{"formula": "Mo3Co2NiSi3 (molybdenum cobalt nickel silicide)", "sg": "P3m1, trigonal", "xc": "AM05", "calculated bandgap energy [eV]": 0.0}
{"formula": "In4Ga2AlP7 (indium gallium aluminum phosphide)", "sg": "R3m, rhombohedral", "case": "+0.5% [1-100] uniaxial strain", "xc": "GGA-PBEsol", "calculated bandgap energy [eV]": 0.7}
{"formula": "ZnPb4S3Se2", "sg": "I4/mmm, tetragonal", "xc": "r2SCAN+rVV10+SOC", "calculated bandgap energy [eV]": 0.9}
{"formula": "Ga4Al3N4As3", "sg": "Imm2, orthorhombic", "xc": "HSE06", "calculated bandgap energy [eV]": 0.0}
{"formula": "C7H5F2NO", "sg": "P21, monoclinic", "case": "under 2 GPa", "xc": "DD-r2SCANH", "calculated bandgap energy [eV]": 6.1}
{"formula": "HgIn4As4S", "sg": "R3m, rhombohedral", "xc": "LDA", "calculated bandgap energy [eV]": 0.0}
{"formula": "Hg4Se3Te", "sg": "R3m, rhombohedral", "case": "+2% biaxial strain parallel to (0001)", "xc": "r²SCAN", "calculated bandgap energy [eV]": 0.0}
{"formula": "magnetite (iron(II,III) oxide)", "case": "-1% [110] uniaxial strain", "xc": "GGA-PBEsol", "calculated bandgap energy [eV]": 0.0}